Calculated properties

crystal  symmetry  case  theory  remark  log10 of the vacancies per host atom needed to trap half of the He (100 °C)  log10 of the vacancies per host atom needed to trap half of the He (400 °C)  log10 of the vacancies per host atom needed to trap half of the He (800 °C)
IrO2  P42/mnm  He trapped at a vacancy of Ir  RPBE on rescaled r2SCAN geometries  not checked against measurements  -15.2  -8.5  -5.4
Ti  P63/mmc  He trapped at a vacancy  PBEsol on rescaled r2SCAN geometries  not checked against measurements  -18.2  -10.7  -7.2